Computed values

Within DFT-HSE06, MnFe4Pt3Pd4 (Pmmm) (+3% shear strain between [100] and [010]) (remark: not the ground state) is found to have a calculated band gap of 0.00 eV.